trigonal Ti3SSe3Te2 in P3m1 was studied in BEEF-vdW, where its density of states within about 0.2 eV of the Fermi level equals 0.410 states/eV per atom.
tetragonal Mg2AuNi in P4/mmm was studied in r2SCAN meta-GGA, where its density of states within about 0.2 eV of the Fermi level equals 0.448 states/eV per atom, its mean Fermi velocity equals 7.181 10⁵ m/s, its Drude plasma energy (mean over directions) equals 6.984 eV, its Drude plasma energy (in the basal plane) equals 6.904 eV, its Drude plasma energy (along c) equals 7.142 eV and its resistivity times mean free path, ρλ (mean over directions) equals 8.502 10⁻¹⁶ Ω m².
rutile RuO2 (under biaxial strain of -2.25% in the (001) plane, other dimensions fixed) was studied in DFT (PBEsol), where its density of states within about 0.2 eV of the Fermi level equals 0.536 states/eV per atom, its energy relative to the unstrained cell equals 20.23 meV/atom and its mean in-plane stress, positive in tension equals -14.74 GPa.
rhombohedral La4Ga2Al in R-3m was studied in r2SCAN meta-GGA, where its density of states within about 0.2 eV of the Fermi level equals 1.003 states/eV per atom.
Within WC, cubic Zr3AlC in Pm-3m is found to have a density of states within about 0.2 eV of the Fermi level of 0.469 states/eV per atom.
Within rev-vdW-DF2, tetragonal RhPd5 in P4/mmm (-3% equibiaxial strain in (100)) is found to have a density of states within about 0.2 eV of the Fermi level of 1.893 states/eV per atom, an energy relative to the unstrained cell of 22.71 meV/atom and a mean in-plane stress, positive in tension of -7.941 GPa.
tetragonal EuSb2O4I in P4/mmm was studied in DFT (PBEsol), where its density of states within about 0.2 eV of the Fermi level equals 0.781 states/eV per atom, its spin polarisation near the Fermi level equals 90.40 % and its largest spin moment on one atom equals 6.125 μB.
orthorhombic ordered W0.5Mo0.5Ge0.5Si1.5 in Amm2 was studied in WC, where its density of states within about 0.2 eV of the Fermi level equals 0.103 states/eV per atom.
Within rev-vdW-DF2, tetragonal SrGa2B2N in I4/mmm (pressure: 5 GPa) is found to have a density of states within about 0.2 eV of the Fermi level of 0.201 states/eV per atom.
tetragonal NiAg8 in I4/mmm was studied in r2SCAN meta-GGA, where its density of states within about 0.2 eV of the Fermi level equals 0.316 states/eV per atom.
Within HSE06 hybrid DFT, hexagonal NbAs2 in P6422 is found to have a density of states within about 0.2 eV of the Fermi level of 0.442 states/eV per atom.
orthorhombic InAl3N3P in Amm2 was studied in AM05, where its density of states within about 0.2 eV of the Fermi level equals 0.116 states/eV per atom.
Within HSE06 hybrid DFT, rhombohedral IrNi2Ag in R-3m is found to have a density of states within about 0.2 eV of the Fermi level of 0.599 states/eV per atom and a mean Fermi velocity of 4.641 10⁵ m/s.
Within OFR2, hexagonal TiSe2 in P63mc (-1.6% equibiaxial strain in (0001)) is found to have a density of states within about 0.2 eV of the Fermi level of 0.302 states/eV per atom.
tetragonal PtNi5Sn2 in I4/mmm was studied in MS0 (remark: doubtful: the average over energy may be far from the value at the Fermi level itself, and can even change the other way), where its density of states within about 0.2 eV of the Fermi level equals 0.563 states/eV per atom.
Within r2SCAN meta-GGA, orthorhombic Cu2PtNi in Pmmm (remark: doubtful: the average over energy may be far from the value at the Fermi level itself, and can even change the other way) is found to have a density of states within about 0.2 eV of the Fermi level of 1.130 states/eV per atom.
Within HISS, tetragonal La2Y2Ge2O in I4/mmm (remark: doubtful: the average over energy may be far from the value at the Fermi level itself, and can even change the other way) is found to have a density of states within about 0.2 eV of the Fermi level of 0.740 states/eV per atom.
Al4P3Bi in R3m was studied in r2SCAN+SOC, where its density of states within about 0.2 eV of the Fermi level equals 0.092 states/eV per atom.
gamma-TiCu was studied in HSE06 hybrid DFT, where its density of states within about 0.2 eV of the Fermi level equals 0.438 states/eV per atom and its mean Fermi velocity equals 4.822 10⁵ m/s.
Ta2Mo2CN in Imm2 was studied in HSE12s, where its density of states within about 0.2 eV of the Fermi level equals 0.372 states/eV per atom.
tetragonal LaPtSi in I41md (under biaxial strain of -1.5% in the (001) plane, other dimensions fixed) was studied in DFT-LDA, where its density of states within about 0.2 eV of the Fermi level equals 0.639 states/eV per atom, its energy relative to the unstrained cell equals 8.098 meV/atom and its mean in-plane stress, positive in tension equals -4.130 GPa.
B2 RhAl (-2% equibiaxial strain in (111)) was studied in r2SCAN meta-GGA, where its density of states within about 0.2 eV of the Fermi level equals 0.244 states/eV per atom, its mean Fermi velocity equals 6.119 10⁵ m/s, its energy relative to the unstrained cell equals 14.38 meV/atom and its mean in-plane stress, positive in tension equals -8.884 GPa.
RuB in P-6m2 was studied in SOGGA, where its density of states within about 0.2 eV of the Fermi level equals 0.263 states/eV per atom and its mean Fermi velocity equals 6.827 10⁵ m/s.
CoMn7 in Fm-3m (on the lattice of CoNi7) was studied in BLYP, where its density of states within about 0.2 eV of the Fermi level equals 1.434 states/eV per atom and its largest spin moment on one atom equals 0.002 μB.